DFT results

Task: estimate the r2SCAN result for interstitial H in loosely packed, low-density amorphous InGaZnO4 (5.53 g/cm³) (Zn–H–In bridge in charge state -1, Zn–H 1.76 Å, H–In 1.94 Å, min. H···O separation 2.44 Å) (remark: a learned potential made the glass; this method's wavenumbers just missed their lab check).
Answer: maximum harmonic vibrational wavenumber of H 1301 1/cm and Bader net charge on hydrogen -0.48 e